Simulation summary

Ba5InGe2 (I4/mcm, tetragonal) / r2SCAN / site-projected magnetic moment of In: 0.46 μ_B